First-principles data

BEEF-vdW on rescaled rev-vdW-DF2 geometries run on I substituting for one Si atom in the top layer of the Co/Si-terminated CoSi(100) surface, iodine relaxes away from the ideal site (remark: the same calculation in rev-vdW-DF2 missed its lab check on pure metals; the clean slab may be magnetic) finished: I-for-Si substitutional energy with μ(I) = E(HI, gas) − ½E(H2, gas) and μ(Si) = E(solid Si) per atom = -0.23 eV